Simulation summary

Calculations on Al2TaC2 in #71 with DFT (LDA) yield an electronic density of states near the Fermi level (within about 0.2 eV) of 0.439 states/eV per atom.
With r²SCAN+SOC, we obtain for Hf4Ru3Zn in #123 (at 8 GPa) an electronic density of states near the Fermi level (within about 0.2 eV) of 0.202 states/eV per atom.
Calculations on Sr2ZrRuO6 in #225 with mTASK yield an electronic density of states near the Fermi level (within about 0.2 eV) of 0.251 states/eV per atom, a spin polarization near the Fermi level of -100 % and a maximum site-projected spin moment of 1.565 Bohr magnetons.
With vdW-DF2, we obtain for NiO in #87 an electronic density of states near the Fermi level (within about 0.2 eV) of 0.669 states/eV per atom.